Simulation summary

[r2SCAN] Al₂RhTa (No. 123): G = 100 GPa, modulus of elasticity = 254 GPa, ν = 0.27, volumetric mass density = 9.45 g/cm3, hydrostatic bulk modulus = 186 GPa, AU = 0.70
[r2SCAN] Ti2Ta4W3 (P-3m1): G = 66.9 GPa, modulus of elasticity = 182 GPa, ν = 0.36, volumetric mass density = 15 g/cm3, hydrostatic bulk modulus = 211 GPa, AU = 0.05